Calculated properties

crystal & method & remark & adatom adsorption energy E$_{ads}$ (gas-phase atom as zero, negative if bound) [eV] \\
\hline
single Mo atom adsorbed on the Rh(111) surface at 1/4 ML C coverage & PBEsol & the same calculation in r2SCAN+rVV10 missed its lab check on metal adatoms; the added element's arrangement is assumed & -7.606 \\
single Fe adatom on monolayer MoS$_2$ & r2SCAN+rVV10 & this method missed its lab check on metal adatoms & -2.067 \\
single Ru atom adsorbed on Nb(110) & r2SCAN+rVV10 & this method missed its lab check on metal adatoms & -6.257 \\
single Ti atom adsorbed on the Cu(111) surface at a biaxial tensile strain of 1.5% & PBEsol & the same calculation in r2SCAN+rVV10 missed its lab check on metal adatoms & -3.868 \\
single Cu adatom on Cr-substituted Mo(110) (Cr in 1/4 of the top layer) & PBEsol & the same calculation in r2SCAN+rVV10 missed its lab check on metal adatoms; the added element's arrangement is assumed & -3.869 \\
a single W adatom on W(110) with Cu in a quarter of its top layer & r2SCAN+rVV10 & this method missed its lab check on metal adatoms; the added element's arrangement is assumed & -6.848 \\
single Cu adatom on Pd-substituted Co(0001) (Pd in 1/4 of the top layer) & r2SCAN+rVV10 & this method missed its lab check on metal adatoms; the added element's arrangement is assumed & -3.488 \\
single Ru adatom on Pt(1 ML, pseudomorphic)/Ir(111) & RPBE & the same calculation in r2SCAN+rVV10 missed its lab check on metal adatoms; the added element's arrangement is assumed & -3.293 \\
a single Mo adatom on Mg(0001) & RPBE & the same calculation in r2SCAN+rVV10 missed its lab check on metal adatoms & -1.545 \\
isolated Bi_ad on θ-TaN(0001) (clean, Ta termination) & RPBE & the same calculation in r2SCAN+rVV10 missed its lab check on metal adatoms & -4.058 \\
single N atom adsorbed on Ag(111) & r2SCAN+rVV10 & not checked against measurements & -1.705 \\
single Bi atom adsorbed on Ni(111) & r2SCAN+rVV10 & this method missed its lab check on metal adatoms & -3.815 \\
a single Co adatom on Ru(0001) with a quarter monolayer of S & r2SCAN+rVV10 & this method missed its lab check on metal adatoms; the added element's arrangement is assumed & -3.901 \\
a single Ta adatom on Ti(0001) & r2SCAN+rVV10 & this method missed its lab check on metal adatoms & -6.001 \\
single Co atom adsorbed on Al(111) & RPBE & the same calculation in r2SCAN+rVV10 missed its lab check on metal adatoms; functionals disagree on its spin & -3.125 \\
a single Ru adatom on one layer of pseudomorphic Ru on Ta(110) & PBEsol & the same calculation in r2SCAN+rVV10 missed its lab check on metal adatoms; the adatom is partly embedded, or the surface buckles under it; the clean slab's structure differs between functionals; the added element's arrangement is assumed & -7.194 \\
single Ru adatom on monolayer WSe$_2$ & rev-vdW-DF2 & the same calculation in r2SCAN+rVV10 missed its lab check on metal adatoms & -2.518 \\
one adsorbed In atom on the bare (110) surface of InAs & rev-vdW-DF2 & the same calculation in r2SCAN+rVV10 missed its lab check on metal adatoms & -1.913 \\
a single Ir adatom on Si(111), with one H on each top Si atom & r2SCAN+rVV10 & this method missed its lab check on metal adatoms; it lies within the top layers, so is no ordinary adatom; may depend on the cell and k-mesh & -5.586 \\
C monomer on the bare TiN(111) surface with Ti termination & r2SCAN+rVV10 & not checked against measurements; the program warned about an electronic state; the slab's magnetism may be an artefact & -7.736 \\
isolated Mg adatom on graphene & r2SCAN+rVV10 & this method missed its lab check on metal adatoms & -0.140 \\
Pt adatom on Pt(111), 1.5% biaxial compression & RPBE & the same calculation in r2SCAN+rVV10 missed its lab check on metal adatoms & -3.760 \\
homoepitaxial Os adatom on Os(0001) & PBEsol & the same calculation in r2SCAN+rVV10 missed its lab check on metal adatoms & -7.595 \\
single Cu adatom on 4H-SiC(0001), with one H on each top Si atom & PBEsol & the same calculation in r2SCAN+rVV10 missed its lab check on metal adatoms & -1.191 \\
individual chlorine atom on a bare (0001)-oriented alpha-Al$_2$O$_3$ substrate & rev-vdW-DF2 & not checked against measurements & -2.053 \\
a single Co adatom on bare NiSi(010), in the setting Pnma, whose b is the shortest axis & r2SCAN+rVV10 & this method missed its lab check on metal adatoms; functionals disagree on its spin; the thin slab distorts; the surface is metastable, as it has a lower form & -5.031 \\
single Ru adatom on bare C54-TiSi2(001) & RPBE & the same calculation in r2SCAN+rVV10 missed its lab check on metal adatoms; the adatom is metastable, as it's lower once it enters or rearranges the surface; the thin slab distorts; the surface is metastable, as it has a lower form & -5.786 \\
a single Rh adatom on bare MgO(100) & PBEsol & the same calculation in r2SCAN+rVV10 missed its lab check on metal adatoms & -1.972 \\
a single Mo adatom on Zn(0001) & RPBE & the same calculation in r2SCAN+rVV10 missed its lab check on metal adatoms; functionals disagree on its spin & -2.132 \\
Cu/W$_2$N(001) (single adatom, clean surface, tetragonal β-Mo$_2$N structure type) & rev-vdW-DF2 & the same calculation in r2SCAN+rVV10 missed its lab check on metal adatoms; the surface is metastable, as it has a lower form & -3.522 \\